DFT results

1. α-cristobalite SiO2(101) with 4.9 single silanols per nm², O atom (in C8H21HfO4; bonded to C and Hf; one of 3 alike) of reacted Hf(OEt)4 (turned into C8H21HfO4 (with H from the slab, on O)), coverage 0.61 per nm²: HSE06 ΔSCF on r2SCAN+rVV10 geometries (remark: its lab check passed, but had no case like this; other products may be lower) O 1s core-electron binding energy (CEBE) from the adsorbate-free substrate's vacuum level on a scale anchored to one measured line 536.14 eV, ΔEB(O 1s) relative to the substrate line -1.81 eV